1. orthorhombic Ba2TiSnO6 (space group No. 38): AM05 theoretical lowest direct bandgap 2.494 eV
2. PdZn5 (space group P-62m): SevenNet-0 (machine-learned potential) (remark: doubtful: it relaxed to a cell whose proportions differ from the given one's by over 8%) bulk modulus B 87 GPa